Calculated properties

At the PBEsol on HSE06 geometries level, Pd on Si's site in β-Si3N4 (P63/m) (charge 0, spin 1, about C1 symmetry, nucleus: Si with 4 N at 1.69 to 1.74 Å, 3.1 Å from the atom with the most spin) (remark: the ground state is unsure; the isotropic part lacks core polarization) shows an isotropic ²⁹Si hyperfine coupling a of -4.80 MHz and an axial ²⁹Si hyperfine coupling b (A∥ = a + 2b) of -0.72 MHz.
According to HSE, the (In_Si + Au_Si) complex in elemental silicon (charge -1, spin 1/2, about Cs symmetry, nucleus: Si with 3 Si at 2.33 to 2.36 Å and 1 In at 2.54 Å, 4.57 Å from the atom with the most spin, mean of 2 alike) (remark: the isotropic part lacks core polarization) has an isotropic ²⁹Si hyperfine coupling a of -11.3 MHz and an axial ²⁹Si hyperfine coupling b (A∥ = a + 2b) of -3.79 MHz.